We ran r2SCAN+rVV10 on HgZnSeS (R3m, no. 160) and found that its highest phonon frequency is 329 cm-1, its highest longitudinal phonon frequency at gamma is 329 cm-1, its mean phonon frequency is 153 cm-1, its Debye temperature of the mean phonon frequency is 293 K, its widest phonon gap is 24 cm-1 and its zero point energy is 28.4 meV/atom.
Measurements on GeO2 (amorphous) find a Debye temperature of 309 K (low-temperature limit). When alpha-PbO2-type GeO2 is calculated with r2SCAN, the highest phonon frequency is 823 cm-1, the mean phonon frequency is 456 cm-1, the Debye temperature of the mean phonon frequency is 875 K, the widest phonon gap is 14 cm-1, the zero point energy is 84.8 meV/atom and the isochoric specific heat at 298 K is 0.481 J/(g K).
When K3Tl5Br8 (R-3m) is calculated with r2SCAN+rVV10, the highest phonon frequency is 152 cm-1, the highest longitudinal phonon frequency at gamma is 152 cm-1, the mean phonon frequency is 70 cm-1, the Debye temperature of the mean phonon frequency is 135 K, the widest phonon gap is 9 cm-1 and the zero point energy is 13.1 meV/atom.
When α-AgCuPO4 is calculated with r2SCAN, the highest phonon frequency is 1097 cm-1, the mean phonon frequency is 408 cm-1, the Debye temperature of the mean phonon frequency is 782 K, the widest phonon gap is 248 cm-1, the zero point energy is 75.8 meV/atom and the isochoric specific heat at 298 K is 0.470 J/(g K).
When Na2Zn(OH)4 (P21/c, no. 14) is calculated with r2SCAN, the highest phonon frequency is 3755 cm-1, the highest longitudinal phonon frequency at gamma is 3755 cm-1, the mean phonon frequency is 787 cm-1, the Debye temperature of the mean phonon frequency is 1510 K, the widest phonon gap is 2343 cm-1 and the zero point energy is 146.4 meV/atom.
We ran r2SCAN on orthorhombic perovskite BiInO3 (Pna21, no. 33) and found that its highest phonon frequency is 595 cm-1, its mean phonon frequency is 278 cm-1, its Debye temperature of the mean phonon frequency is 534 K, its widest phonon gap is 0 cm-1, its zero point energy is 51.8 meV/atom and its isochoric specific heat at 298 K is 0.281 J/(g K).
When rammelsbergite (NiAs2) is calculated with r2SCAN, the highest phonon frequency is 293 cm-1, the mean phonon frequency is 198 cm-1, the Debye temperature of the mean phonon frequency is 380 K, the widest phonon gap is 0 cm-1, the zero point energy is 36.8 meV/atom and the isochoric specific heat at 298 K is 0.331 J/(g K).
We ran r2SCAN on ZrPtSn (F-43m, no. 216) and found that its highest phonon frequency is 228 cm-1, its highest longitudinal phonon frequency at gamma is 206 cm-1, its mean phonon frequency is 150 cm-1, its Debye temperature of the mean phonon frequency is 288 K, its widest phonon gap is 12 cm-1 and its zero point energy is 27.9 meV/atom.
When SrIn2O4 (Fd-3m, no. 227) is calculated with r2SCAN, the highest phonon frequency is 599 cm-1, the mean phonon frequency is 295 cm-1, the Debye temperature of the mean phonon frequency is 567 K, the widest phonon gap is 11 cm-1, the zero point energy is 54.9 meV/atom and the isochoric specific heat at 298 K is 0.378 J/(g K).
When Ca2TiO4 (Fddd, no. 70) is calculated with r2SCAN, the highest phonon frequency is 821 cm-1, the highest longitudinal phonon frequency at gamma is 821 cm-1, the mean phonon frequency is 347 cm-1, the Debye temperature of the mean phonon frequency is 666 K, the widest phonon gap is 195 cm-1 and the zero point energy is 64.6 meV/atom.
We ran r2SCAN+rVV10 on BaGdCuSe3 (Cmcm, no. 63) and found that its highest phonon frequency is 212 cm-1, its highest longitudinal phonon frequency at gamma is 212 cm-1, its mean phonon frequency is 121 cm-1, its Debye temperature of the mean phonon frequency is 232 K, its widest phonon gap is 0 cm-1 and its zero point energy is 22.4 meV/atom.
When Dy3FeGaS7 (P63, no. 173) is calculated with r2SCAN, the highest phonon frequency is 400 cm-1, the highest longitudinal phonon frequency at gamma is 400 cm-1, the mean phonon frequency is 195 cm-1, the Debye temperature of the mean phonon frequency is 373 K, the widest phonon gap is 51 cm-1 and the zero point energy is 36.2 meV/atom.
When antiferroelectric NaCN is calculated with r2SCAN, the highest phonon frequency is 2155 cm-1, the highest longitudinal phonon frequency at gamma is 2155 cm-1, the mean phonon frequency is 387 cm-1, the Debye temperature of the mean phonon frequency is 742 K, the widest phonon gap is 1849 cm-1 and the zero point energy is 71.9 meV/atom.
We ran r2SCAN+rVV10 on BiN2F3 (P21/m) and found that its highest phonon frequency is 2406 cm-1.
When CuPt-ordered InGaAs2 (R3m) is calculated with r2SCAN+rVV10 (remark: may be too low, without LO-TO splitting), the highest phonon frequency is 269 cm-1.
We ran r2SCAN+U on NiB2S4O16 (C2/c, no. 15) and found that its highest phonon frequency is 1419 cm-1, its highest longitudinal phonon frequency at gamma is 1416 cm-1, its mean phonon frequency is 586 cm-1, its Debye temperature of the mean phonon frequency is 1124 K, its widest phonon gap is 120 cm-1 and its zero point energy is 108.9 meV/atom.
When Tl2PaI2Cl4 (C2/m, no. 12) is calculated with r2SCAN+rVV10, the highest phonon frequency is 305 cm-1, the highest longitudinal phonon frequency at gamma is 305 cm-1, the mean phonon frequency is 98 cm-1, the Debye temperature of the mean phonon frequency is 187 K, the widest phonon gap is 75 cm-1 and the zero point energy is 18.2 meV/atom.
When Cu2SO4 (Fddd) is calculated with r2SCAN+rVV10, the highest phonon frequency is 1184 cm-1, the highest longitudinal phonon frequency at gamma is 1184 cm-1, the mean phonon frequency is 428 cm-1, the Debye temperature of the mean phonon frequency is 822 K, the widest phonon gap is 314 cm-1 and the zero point energy is 79.7 meV/atom.
When Ba6Ga5O (R-3c) is calculated with r2SCAN, the highest phonon frequency is 221 cm-1, the mean phonon frequency is 102 cm-1, the Debye temperature of the mean phonon frequency is 196 K, the widest phonon gap is 28 cm-1, the zero point energy is 19.0 meV/atom and the isochoric specific heat at 298 K is 0.246 J/(g K).
When C6H9N3S3 (P63/m) is calculated with r2SCAN+rVV10, the highest phonon frequency is 3136 cm-1, the mean phonon frequency is 1058 cm-1, the Debye temperature of the mean phonon frequency is 2030 K, the widest phonon gap is 1510 cm-1, the zero point energy is 196.8 meV/atom and the isochoric specific heat at 298 K is 1.01 J/(g K).
We ran r2SCAN+U on Ca2ScMoO6 (P21/c) and found that its highest phonon frequency is 789 cm-1, its mean phonon frequency is 339 cm-1, its Debye temperature of the mean phonon frequency is 651 K, its widest phonon gap is 120 cm-1, its zero point energy is 63.1 meV/atom and its isochoric specific heat at 298 K is 0.619 J/(g K).
When TiCoRuAl (F-43m) is calculated with r2SCAN (remark: may be too low, without LO-TO splitting), the highest phonon frequency is 428 cm-1.
When NiRhTeO6 (P42nm, no. 102) is calculated with r2SCAN+U (remark: may be too low, without LO-TO splitting), the highest phonon frequency is 737 cm-1.
We ran r2SCAN+rVV10 on Au3TaSe4 (P-43m) and found that its highest phonon frequency is 238 cm-1 and its highest longitudinal phonon frequency at gamma is 237 cm-1.